| compound | space group | case | theory | calculated bandgap energy [eV] |
|---|---|---|---|---|
| C9H6AuClN3PS3 | P-1 | at 2 GPa | r2SCAN+D4 | 2.98 |